When near-interfacial V_O in an amorphous Al2O3/InGaZnO4 bilayer, both layers amorphous (0.4 Å into the amorphous Al2O3 from interface 2, total charge +1, reaction: H in the O vacancy → the vacancy + H on a nearby anion) is calculated with r²SCAN (remark: one path at one site in one model; the products have a lower arrangement; not checked against measurements), the Ea,rev is 0.52 eV and the reaction energy (negative = exothermic) is 1.06 eV. We ran ωB97X-D3(BJ) on gaseous IrCp(C2H4)(CO)⁻ (doublet, anion of: carbonyl(cyclopentadienyl)(ethylene)iridium) (remark: the ion is at best metastable) and found that its shortest centre–ligand Ir–C bond distance is 1.916 Å, its longest Ir–C distance from the central atom to a ligand is 2.416 Å, its C-Ir-C2H4 angle is 89 degrees, its C–Ir–Ct angle (Ct = cyclopentadienyl centroid) is 131 deg and its C2H4-Ir-Cp angle is 140 degrees. When the aluminum nitride AlN in P63mc (wurtzite structure, under a constant hydrostatic pressure of 8 GPa, in tension along [2-1-10], other stresses relaxed, stress and strain counted from the hydrostatic state) is calculated with HSE06 on r2SCAN geometries (remark: on a coarse k-mesh that may miss the band edges), the Eg at the highest stress reached with r2SCAN is 4.71 eV. When the mean line of the regular W atoms inside the monolayer WSe2 in a stack of amorphous Al2O3/monolayer WSe2 stack is calculated with PBEsol on HSE06+D3(BJ) geometries (remark: one small model of the interface), the atom-to-atom standard deviation σ of the W 4f chemical shift (initial state) is 0.02 eV. We ran ωB97X-D3(BJ) on gaseous InF(NH2)⁻ (singlet, anion of: amidofluoroindium) and found that its R_In–F is 2.094 Å, its R_In–N is 2.139 Å and its F–In–N angle is 92 deg. When the gas-phase reaction CH3CH2OH → C2H4 + H2O is calculated with PBE0-D3(BJ) (remark: the same calculation in ωB97M-V missed its lab check on main-group barriers), the transition-state enthalpy relative to reactants at 298 K, one step is 265.5 kJ mol⁻¹ and the entropy change on activation at 298 K and 1 bar, one step is 3 J/(mol K). We ran GGA-PBEsol on gallium-doped wurtzite Al0.67Sc0.33N (16.7% of cation sites) ((0001) film at -3% biaxial strain, one quasi-random Al24Sc16Ga8N48 cell) (remark: not checked against measurements) and found that its a-axis lattice constant is 3.175 Å and its c is 5.215 Å. We ran RPBE//rev-vdW-DF2 on the reaction Ni(CH2CHCH2)(Cp)* → Ni(Cp)* + CH2CHCH2* on Al/Ni-terminated NiAl(110) precovered with 12.8 Al per nm² (0.94 nm² cell) (remark: DFT didn't follow the whole path; it binds differently on the clean surface; the clean surface's value is doubtful) and found that its ΔEa,app (covered − clean), with gas-phase reference states is -1.37 eV. We ran rev-vdW-DF2 on the band of the umbrella of SiH3 bonded to Sn (one mode per cell) at the reacting site after the step SiH4(g) → SiH3* + H* (at the two atoms of one dimer (bare Si and bare Sn)) on silicon (001) (clean, 2x1 reconstruction) (2.4 nm² cell) (remark: the product may have lower forms) and found that its ω_harm is 807 1/cm. We ran r2SCAN+rVV10 on the reaction [C4H9O3P]H* + Hf(NMe2)4 → [C4H9O3P]Hf(NMe2)3* + HNMe2 (Hf(NMe2)4 = tetrakis(dimethylamido)hafnium) at a full inhibitor layer of butylphosphonic acid (bound by BuPO3H2 → PC4H10O3* + ½ H2; 5.4 per nm²), less one molecule per cell, on Cu(111) (clean surface) (1.48 nm² cell) (remark: not checked against measurements; the reference layer relaxed to a lower form) and found that its apparent barrier (transition state vs. separated reactants) is 0.59 eV, its activation barrier from the adsorbed state is 1.14 eV, its energy change of reaction from isolated reactants to adsorbed products is 0.52 eV and its energy of the separated products relative to the separated reactants is 0.03 eV. We ran HSE06 on r2SCAN geometries on an O atom (bonded to 4 Ga at 1.85 to 2.10 Å) in amorphous Ga2O3 (defect-free, quenched sample 4) (remark: such values missed their lab check; a learned potential made the glass) and found that its nuclear quadrupole coupling constant C_Q of ¹⁷O is 2.87 MHz. When Mn on the Ga site in zinc indium gallium oxide ZnInGaO4 in R3m is calculated with r²SCAN, the Q_Bader(Mn), q = +2 is 2.02 e, the Q_Bader(Mn), q = +1 is 1.96 e and the Q_Bader(Mn), q = 0 is 1.79 e. We ran PBEsol + non-self-consistent spin-orbit coupling on rescaled r2SCAN geometries on an isolated 1.09 nm thick (110) slab of Ir in Fm-3m (8 atomic layers, with 9.5 F atoms/nm² adsorbed in an ordered layer on the top face, 300 K, current along [001]) (remark: not checked against measurements; functionals differ widely on its moments) and found that its Sharvin conductance per width GSh/W at a Fermi-level offset of -0.2 eV is 10.5 G₀/nm, its Sharvin conductance per width GSh/W at a Fermi-level offset of -0.1 eV is 10.5 G₀/nm, its Sharvin conductance per width GSh/W at a Fermi-level offset of +0.1 eV is 10.8 G₀/nm and its Sharvin conductance per width GSh/W at a Fermi-level offset of +0.2 eV is 10.8 G₀/nm. We ran r2SCAN on r2SCAN+rVV10 geometries on a surface Hf atom (bonded to 6 O, and to Cl of the adsorbate; 1.6 Å below the adsorbate-free surface's top heavy atom) beside intact adsorbed SiMe3Cl on hydroxylated monoclinic HfO2 (-111) facet with 2.3 terminal OH and 2.3 μ-OH groups per nm² (coverage 0.76 per nm²) (remark: at best metastable, as a reacted form is lower) and found that its ground-state partial charge on Hf from Bader analysis is 2.65 e and its Bader charge of Hf with the core hole (hole charge included) is 2.79 e. We ran r²SCAN on interstitial F at the coincidence interface of Al-terminated θ-CuAl2(001) with TiN(001) (one solute atom per 0.72 nm², matched at 1:4 surface cells, rotated by 0°, TiN strained by 0.3% and 0.3%) (remark: this method missed its lab check; an idealized interface, with no sites tried inside the TiN) and found that its Rice-Wang embrittlement energy per solute atom, signed negative for embrittlers and positive for cohesion enhancers, solute ending up on the CuAl2 fracture surface is -0.50 eV and its change in ideal work of separation per unit area on solute segregation, solute remaining on the CuAl2 surface is -0.11 J/m^2. When the reaction Rh(Me-amd)* → Rh(CH3NC(CH3)NCH2)* + H* on Al/Rh-terminated RhAl(110) (Me-amd: N,N'-dimethylacetamidinate) is calculated with rev-vdW-DF2 (remark: this method puts whole depositions too far uphill), the energy of reaction with all species adsorbed separately is -0.22 eV. We ran RPBE//rev-vdW-DF2 on the reaction Al(Me-amd)(CH3)* → Al(Me-amd)* + CH3* on Al-terminated RuAl(100) (Me-amd: N,N'-dimethylacetamidinate) (remark: this method puts whole depositions too far uphill) and found that its energy of reaction with all species adsorbed separately is 0.40 eV. We ran PBE0-D3(BJ)//ωB97X-D3(BJ) on the gas-phase dissociative ionization e⁻ + Fe(C2H4)(CO)3 → Fe(CO)3⁺ + C2H4 + 2 e⁻ (remark: not checked against measurements; a ground state's spin is unsure) and found that its 0 K thermochemical limit for the reaction is 8.23 eV. We ran HSE06 on r2SCAN geometries on an O atom (neighbours Zn at 2.10 Å (which has 5 O), In at 2.10 Å (5 O), In at 2.20 Å (5 O), In at 2.27 Å (6 O); 2.49 Å from the defect) at interstitial H (charge 0; as H on metal; nearest metals Zn at 1.8 Å, In at 2.4 Å, Ga at 2.7 Å, In at 3.0 Å and Ga at 3.1 Å) in a-In–Ga–Zn–O with cation ratio In:Ga:Zn = 10:1:1 (remark: a learned potential made the glass; this form is never the stable one in HSE06) and found that its s-like net spin within the atom's PAW radius is 0.002 electrons and its p-electron spin moment of the atom within its PAW sphere is 0.059 electrons. We ran LDA on r2SCAN+rVV10 geometries on the 180° (100) wall between ferroelectric domains of Pca21 orthorhombic ZrO2 (with the tetragonal pattern reversed and the polar layers in register) (remark: not checked against measurements) and found that its domain-wall energy is 228.6 mJ/m² and its DW motion barrier, whole wall one step, O crossing the cation plane is 31.7 mJ/m². We ran scalar-relativistic r2SCAN on an isolated neutral Rh–Ta atom pair (lowest electronic state found) and found that its energy of the second-lowest electron configuration found relative to the lowest at r = 0.35 Å is 0.02 eV, its energy of the second-lowest electron configuration found relative to the lowest at r = 0.4 Å is 0.69 eV, its energy of the second-lowest electron configuration found relative to the lowest at r = 0.45 Å is 0.02 eV, its energy of the second-lowest electron configuration found relative to the lowest at r = 0.5 Å is 0.36 eV, its energy of the second-lowest electron configuration found relative to the lowest at r = 0.6 Å is 0.15 eV and its energy of the second-lowest electron configuration found relative to the lowest at r = 0.7 Å is 0.83 eV. When the reaction Hf(NMe2)4 → Hf(NMe2)3* + NMe2* (Hf(NMe2)4 = tetrakis(dimethylamido)hafnium) at a full inhibitor layer of trimethoxy(propyl)silane (bound by Si(nPr)(OMe)3 → SiC6H15O3* + ½ H2; 1.8 per nm²) on Pt(111) (clean surface) (1.67 nm² cell) is calculated with rev-vdW-DF2//r2SCAN+rVV10 (remark: not checked against measurements), the energy change of reaction from isolated reactants to adsorbed products is -0.23 eV. When interstitially incorporated Mo in amorphous Nb2O5 (charge 0, mean over cells) is calculated with DD-PBE0 on r2SCAN geometries (remark: not checked against measurements; a learned potential made the glass), the migration barrier over 10 Å from the lowest-energy site is 2.69 eV. We ran r2SCAN+rVV10 on yttrium-doped wurtzite Ga0.75Sc0.25N (2.08% of cation sites) (stress-free, one quasi-random Ga35Sc12YN48 cell) (remark: the same calculation in HSE06 missed its lab check) and found that its computed band gap (counting any defect levels) is 2.80 eV. We ran ωB97M-V//r2SCAN+rVV10 on CH4 on an isolated monolayer of WS2 (coverage 0.72 per nm², intact) (remark: not checked against measurements) and found that its adsorption energy (negative if bound) is -0.14 eV. We ran r2SCAN+rVV10 on H-covered W(110) at a coverage of 1.2 H atoms/nm², starting from the clean surface (0.85 nm² cell) (remark: from a provisional projection) and found that its initial-state average ICOHP of the back bonds to W left unbroken, for surface W that gains 1 added H neighbors is -2.60 eV and its average back-bond ICOHP to W after surface modification (unbroken bonds, surface W with 1 added H) is -2.49 eV. We ran r2SCAN+rVV10 on antipolar orthorhombic (Pbca) Hf0.5Zr0.5O2 (clamped to the polar phase's (111) plane at 0% biaxial strain, in its own lowest orientation, one quasi-random Hf16Zr16O64 cell) and found that its cell volume normalized per cation site is 33.35 Å3 and its σin-plane, mean (+ tensile, − compressive) is 1.0 GPa. When the reaction Mo(NMe2)4 → MoC8H24N4* (in which the surface's N-Si bond parts; Mo(NMe2)4 = tetrakis(dimethylamido)molybdenum) on amorphous Si3N4 surface with 4.3 NH2 nm⁻² and 4.3 NH nm⁻² (1.16 nm² cell) is calculated with HSE06-D3(BJ)//r2SCAN+rVV10 (remark: not checked against measurements; a structure isn't fully relaxed; its edge-sharing tetrahedra may be unusually reactive; one patch of a glass that a learned potential made; other bonds change too; the slab has a lower form), the energy change of reaction from isolated reactants to adsorbed products is -1.28 eV. We ran PBE0-D3(BJ)/SMD//B3LYP-D4 with no outer waters and a literature proton hydration energy on the loss of H⁺ and H2O from the neutral complex [MoOF(OH)2(H2O)2] to form [MoOF(OH)3]⁻ in water (remark: the same calculation in ωB97M-V/SMD missed its lab check; the method's mean absolute error on like measurements is 4.1 log units) and found that its pK_a at 25 °C is 0.8. We ran ωB97M-V//r2SCAN+rVV10 on hexafluorobutadiene adsorbed on bare Cu2O(111) (coverage 0.81 per nm², intact) (remark: not checked against measurements; the surface is metastable, as it has a lower form; a bond of the surface opens) and found that its adsorption energy (negative if bound) is -2.18 eV. When gaseous Pt(PF3)4 (10 Pa in 100 Pa of N2) is calculated with unimolecular rate theory on CCSD(T)//PBE0-D3(BJ) (remark: the same calculation in ωB97M-V missed its lab check on main-group rates), the log₁₀ k_uni,tot (s⁻¹), upper bound for one-step decomposition at T = 100 °C is 5.1, the log₁₀ k_uni,tot (s⁻¹), upper bound for one-step decomposition at T = 200 °C is 6.3, the log₁₀ k_uni,tot (s⁻¹), upper bound for one-step decomposition at T = 300 °C is 6.7 and the log₁₀ k_uni,tot (s⁻¹), upper bound for one-step decomposition at T = 400 °C is 6.8. When RhI3 adsorbed on Rh(111) is calculated with rev-vdW-DF2, the zero-point energy change on adsorption (ΔZPE) is 0.02 eV, the Bader charge on the adsorbate (net) is -0.04 e, the ΔΦ_ads at an area of 1.01 nm² per adsorbate is -0.86 eV and the maximum harmonic vibrational wavenumber of the adsorbate is 160 1/cm.